Simulation summary

SevenNet-0 (machine-learned potential) predicts that TaW3N4 (space group Pmm2) has a formation energy from the elements of -0.39 eV atom⁻¹.